DFT results

Calculations on MoTe2 monolayer in contact with NbN(100) with r2SCAN+rVV10 with HSE06 band edges (remark: this method failed a lab check: a barrier's change between two contacts, against spectra) yield an electron injection barrier of 0.266 eV and a hole injection barrier of 1.11 eV.
With r2SCAN with HSE06 band edges, we obtain for a Be contact to ZnTe(001) (remark: this method failed a lab check: a barrier's change between two contacts on one III–V crystal; this method failed a lab check: a barrier's change between two nitrides or other such compounds on Si or Ge) an electron injection barrier of 1.33 eV and a hole injection barrier of 0.63 eV.